First-principles data

## K2PdCl4 (space group P4/mmm, No. 123), under biaxial strain of +3.6% in the (100) plane
r2SCAN meta-GGA results
energy relative to the unstrained cell: 6.286 meV/atom
mean in-plane stress, positive in tension: 1.049 GPa

## ordered Si3.5Ge1.5C2 (space group Imm2, No. 44), under biaxial strain of -2.4% in the (001) plane
MACE-MPA-0 (machine-learned potential) results
energy relative to the unstrained cell: 7.787 meV/atom
mean in-plane stress, positive in tension: -3.781 GPa

## Ti4NbN5 (space group C2/m), +1% biaxial strain in the (010) plane
GFN1-xTB (tight binding) results
energy relative to the unstrained cell: 2.653 meV/atom
mean in-plane stress, positive in tension: 4.258 GPa

## ZrSnAs2I2 (space group P2/m), +3% biaxial strain in the (100) plane, other dimensions held
PBE+D3(BJ) results
remark: doubtful
energy relative to the unstrained cell: 8.535 meV/atom

## antifluorite Na2Se (space group Fm-3m, No. 225), under biaxial strain of +1% in the (110) plane
DFT-LDA results
energy relative to the unstrained cell: 1.011 meV/atom
mean in-plane stress, positive in tension: 0.549 GPa

## MoSSe (space group P3m1, No. 156), under biaxial strain of +1% in the (0001) plane
PBE+D3(BJ) results
energy relative to the unstrained cell: 2.604 meV/atom
mean in-plane stress, positive in tension: 2.420 GPa

## zinc-blende CdTe, biaxially strained by -3% in the (001) plane, cell otherwise fixed
r2SCAN meta-GGA results
energy relative to the unstrained cell: 19.60 meV/atom
mean in-plane stress, positive in tension: -3.022 GPa

## Ti8C5 (space group R-3m), -2.4% biaxial strain in the (0001) plane
PET-OMat-S (machine-learned potential) results
energy relative to the unstrained cell: 18.40 meV/atom
mean in-plane stress, positive in tension: -10.30 GPa

## Co3NiAl4 (space group R3, No. 146), uniaxially strained by -1.5% along [11-20], zero transverse strain
CHGNet 0.3.0 (machine-learned potential) results
energy relative to the unstrained cell: 1.849 meV/atom
uniaxial stress, positive in tension: -3.364 GPa

## RhCo (space group P-3m1, No. 164), uniaxial [11-20] strain of +0.5%
SevenNet-0 (machine-learned potential) results
energy relative to the unstrained cell: 0.175 meV/atom
uniaxial stress, positive in tension: 0.881 GPa

## Ti3V2CN4 (space group R-3m, No. 166), uniaxial [11-20] strain of +1.2%
MACE-MPA-0 (machine-learned potential) results
energy relative to the unstrained cell: 1.162 meV/atom
uniaxial stress, positive in tension: 3.316 GPa

## Sn3C2Ge (space group P63mc), -2.25% biaxial strain in the (0001) plane
PET-OMat-S (machine-learned potential) results
energy relative to the unstrained cell: 2.554 meV/atom
mean in-plane stress, positive in tension: -0.762 GPa

## ordered Mg0.5Cd0.5Te (space group I-42d, No. 122), uniaxial [001] strain of +2%
DFT (PBEsol) results
energy relative to the unstrained cell: 0.953 meV/atom
uniaxial stress, positive in tension: 0.467 GPa

## ZnSnO3 (space group R32), -1.2% biaxial strain in the (0001) plane
rigid-ion Morse (force field) results
energy relative to the unstrained cell: 3.230 meV/atom
mean in-plane stress, positive in tension: -3.942 GPa

## CaLa2FeO6 (space group R-3, No. 148), uniaxial [0001] strain of -0.5%
PET-OMat-S (machine-learned potential) results
energy relative to the unstrained cell: 0.170 meV/atom
uniaxial stress, positive in tension: -0.833 GPa

## ScSbSeTe2, 2D sheet, uniaxial strain of +0.5% parallel to the shortest primitive vector
PET-MAD-S 1.6+D3(BJ) (machine-learned potential) results
energy relative to the unstrained cell: 0.133 meV/atom
uniaxial stress, positive in tension: 0.310 N/m